Simulation summary

Sc₈CAs₃S₃ (#166), P substituting for As, site fraction 1/6; HISS; DOS within ~0.4 eV of EF 0.392 states/eV per atom
YRh₂Zn₃ (#191), Li substituting for Zn, site fraction 1/18; r2SCAN; DOS within ~0.4 eV of EF 0.584 states/eV per atom
MgCuSb (#36), neutral interstitial Li, calculated in a cell of 24 atoms; HSE06; DOS within ~0.4 eV of EF 0.147 states/eV per atom
Sr₄Sb₃ (#220), neutral Sb-on-Sr antisite defect, calculated in a cell of 28 atoms; HSE06; DOS within ~0.4 eV of EF 0.492 states/eV per atom
Ti₅Ga₂N₃ (#166), Sn substituting for Ti (site 3 of 3), 5% Sn-doped; OFR2; DOS within ~0.4 eV of EF 0.454 states/eV per atom
Zr₅CdPb₃ (#193), neutral Cd-on-Pb antisite defect, calculated in a cell of 36 atoms; OFR2; DOS within ~0.4 eV of EF 0.843 states/eV per atom
Zr₆Bi₂As (#157); OFR2; DOS within ~0.4 eV of EF 0.831 states/eV per atom
YScPd (#62), Au substituting for Pd, site fraction 1/8; WC; DOS within ~0.4 eV of EF 1.077 states/eV per atom
Sn₅Ge₂Si₅ (#6), Al substituting for Si (site 4 of 5), 10% Al-doped; r2SCAN; DOS within ~0.4 eV of EF 0.148 states/eV per atom
Zr₃TaSe₈, P substituting for Se (site 4 of 4) in a sheet, 12.5% P-doped; mBEEF; DOS within ~0.4 eV of EF 0.158 states/eV per atom
MgCd₂Cu (#69); LDA; DOS within ~0.4 eV of EF 0.290 states/eV per atom
TaV2Fe3 (P4/mmm), neutral Ta vacancy, 24-atom cell; LDA (remark: doubtful); DOS within ~0.4 eV of EF 1.336 states/eV per atom